DFT results

According to r²SCAN+rVV10, OH2SeCl2 (P1) has a calculated minimum direct band gap of 1.15 eV.